Simulation summary

CdTe in No. 46 / r2SCAN+rVV10 / ρ 5.11 g/cm^3 / cohesive energy Ec 2.34 eV/atom [measured: CdTe (F-43m): density 5.85 g/cm³ (300 K); CdTe (β, F-43m): cohesive energy 2.08 eV per atom (298 K)]
ZnMoTeO6 in P21212 / r2SCAN+rVV10 / ρ 5.52 g/cm^3 / decomposition energy (negative if stable) 13 meV atom⁻¹ / cohesive energy Ec 4.74 eV/atom [measured: density 5.412 g/cm³ (orthorhombic, from X-ray cell)]